Simulation summary

crystal, case, functional, remark, result
"(Ti, C)-codoped rock-salt Al0.75Sc0.25N with 8.33% of the cations replaced by Ti and 8.33% of the anions by C", "stress-free, one quasi-random Al32Sc12Ti4C4N44 cell", r2SCAN+rVV10, -, effective coordination of Al atoms 5.9; average bond length l_av of Al 2.068 Å; effective coordination of Sc atoms 5.9; average bond length l_av of Sc 2.163 Å; effective coordination of Ti atoms 5.7; average bond length l_av of Ti 2.090 Å
"Al,Ta co-doped antipolar orthorhombic Pbca Hf0.5Zr0.5O2 with 6.25% Al and 6.25% Ta on the cation sites", "clamped to the polar phase's (001) plane at +2% biaxial strain, in its own lowest orientation, one quasi-random Hf14Zr14Al2Ta2O64 cell", r2SCAN+rVV10, -, effective coordination of Al atoms 4.7; average bond length l_av of Al 1.935 Å; effective coordination of Hf atoms 6.8; average bond length l_av of Hf 2.146 Å; effective coordination of Zr atoms 6.7; average bond length l_av of Zr 2.157 Å
"(Al, Mo) co-doped rutile TiO2 with 2 Al and 1 Mo on Ti sites in 16 formula units", "lowest arrangement found, stress-free, space group Cm", r2SCAN+rVV10, not checked against measurements, Al-site ECoN 6; maximum displacement of aluminum atoms from their ideal sites 0.05 Å; mean distance between molybdenum and its coordinating neighbours 1.903 Å; shortest Mo bond length 1.827 Å; Mo-site ECoN 5.7; maximum displacement of molybdenum atoms from their ideal sites 0.09 Å